Simulation summary

With r2SCAN+rVV10, we obtain for the band of the Si-O stretch of OH bonded to Al and Si (one mode per cell) at the reacting site before the step Al-O-H* + Hf(NMe2)4 → Al-O-Hf(NMe2)3* + HNMe2 (earlier: AlMe3 monomer binds at O-H and loses Me as CH4, then H2O replaces the grafted group's Me with OH, releasing CH4 (twice)) on hydroxylated (101) face of α-cristobalite SiO2 with 4.9 OH nm⁻² present as single silanols (1.6 nm² cell) (remark: not checked against measurements; less sure, as it couples to atoms that were held) an infrared intensity (per cell, field normal to the surface) of 12 km/mol.